Computed values

## amorphous HfAl2O5, reaction Hf-O + H2 → Hf-H + H-O of one molecule with one Hf-O bond, at the bond with the lowest transition state found
r2SCAN on r2SCAN+rVV10 geometries results
remark: barely checked against measurements; a learned potential made the glass; probably about 0.2 eV too low, to judge by coupled cluster on molecules; the search is unsure in glasses with a metal; the attacked bond doesn't fully break; includes the molecule's move from another atom, where it may react more easily
barrier to reaction from the molecule's energetically most favourable state beside the bond: 0.54 eV